DFT results

formula & case & method & remark & result \\
\hline
gaseous Zr(OH)2⁺ & doublet, cation of: dihydroxozirconium & ωB97X-D3(BJ) & - & Zr-O distance (center to ligand) 1.857 Å; O-Zr-O angle 114 degrees \\
gaseous ZrO & name: zirconium monoxide & ωB97X-D3(BJ) & a ground state's spin is unsure & Zr-O distance 1.710 Å \\
first reaction intermediate formed when H$_{3}$PO$_{4}$ breaks the Zr-O bond of Zr(OH)$_{3}$-OZr(OH)$_{3}$ (a model cluster for ZrO$_{2}$) in water & 3 further explicit waters, etchant at 1 mol/L, a path on which the metal first binds the new group; at this point: with the bond whole and a new group other than water on the metal & B3LYP-D4/C-PCM & - & Zr-O distance (bond to the leaving group) 1.997 Å \\
gaseous ZrOBr⁺ & singlet, cation of: bromooxozirconium & ωB97X-D3(BJ) & - & Zr-O distance 1.681 Å; Zr-Br distance 2.421 Å; Br-Zr-O angle 108 degrees \\
first transition state in the aqueous cleavage of the Zr-O bond of Zr(OH)3-OSi(OH)3 (a cluster model of a silicate of Zr) by HF with H3O⁺ & 3 further explicit waters, etchant at 1 mol/L, its parts already together, a path on which the metal first binds the new group; at this point: Zr-F forms & B3LYP-D4/C-PCM & - & Zr-O distance (bond to the leaving group) 1.984 Å; magnitude of the imaginary frequency 114 cm-1; Zr-F distance (forming bond) 2.900 Å; angle between the forming bond and the bond to the leaving group 75 degrees \\
gaseous Zr(OEt)3⁻ & singlet, anion of: triethoxozirconium & ωB97X-D3(BJ) & - & Zr-O distance (center to ligand) 1.958 Å; smallest O-Zr-O angle 119 degrees; largest O-Zr-O angle 121 degrees \\
gaseous Zr(OMe)⁻ & triplet, anion of: methoxozirconium & ωB97X-D3(BJ) & - & Zr-O distance 1.958 Å \\
gaseous Zr(OMe) & name: methoxozirconium & ωB97X-D3(BJ) & - & Zr-O distance 1.859 Å \\
gaseous Zr(OMe)2 & name: dimethoxozirconium & ωB97X-D3(BJ) & a ground state's spin is unsure & Zr-O distance (center to ligand) 1.904 Å; O-Zr-O angle 129 degrees \\